{"compound": "hexagonal SrZr2O5", "space_group": "P6_3", "method": "DFT (r2SCAN)", "density [g/cm³]": 5.18, "energy above competing phases [meV/atom]": 122, "cohesive energy [eV/atom]": 6.95}
{"compound": "orthorhombic AgRuO(PO4)", "space_group": "Pnna", "method": "HSE06+D3", "calculated least direct gap [eV]": 1.90, "density [g/cm³]": 5.27}
{"compound": "hexagonal Sc3SiB4", "space_group": "P-6m2", "system": "(0001) facet", "method": "DFT (r2SCAN)", "surface energy [J/m2]": 2.3}
{"compound": "monoclinic CoTi2WN5", "space_group": "Cm", "method": "DFT (r2SCAN)", "net moment [μB/atom]": 0.0}
{"compound": "cubic ScIr6SnB", "space_group": "F-43m", "method": "DFT (r2SCAN)", "net moment [μB/atom]": 0.0}
{"compound": "tetragonal Sc2NiCu", "space_group": "P4/mmm", "method": "DFT (r2SCAN)", "volume [Å³/atom]": 16}
{"compound": "trigonal CuBiSb2", "space_group": "P-3", "method": "r²SCAN+rVV10", "energy of formation [eV/atom]": 0.1}
{"compound": "tetragonal Pd4Hg3Te2", "space_group": "P-4m2", "method": "r²SCAN+rVV10", "volume [Å³/atom]": 23}